- loss of H⁻ from TiH2F on gas-phase electron attachment to leave neutral TiHF: ωB97M-V//ωB97X-D3(BJ) (remark: not checked against measurements; an electronic state is unsure) thermochemical threshold energy at 0 K 1.91 eV
- gas-phase dissociative electron attachment e⁻ + CF3OCF=CF2 → CF2CFO⁻ + CF3, parent molecule: perfluoro(methyl vinyl ether): PBE0-D3(BJ)//ωB97X-D3(BJ) (remark: not checked against measurements) thermochemical threshold energy at 0 K 0.26 eV
- process e⁻ + Zr(NH2) → Zr⁻ + NH2 (DEA, gas phase): B2GP-PLYP-D3(BJ)//ωB97X-D3(BJ) (remark: not checked against measurements; a ground state's spin is unsure; spin-contaminated; an atom's spin-orbit lowering may be too small) thermochemical threshold energy at 0 K 3.73 eV
- gas-phase dissociative electron attachment e⁻ + ScMe2(OH) → ScMe2⁻ + OH: CCSD(T)//ωB97X-D3(BJ) (remark: not checked against measurements; spin-contaminated) thermochemical threshold energy at 0 K 4.78 eV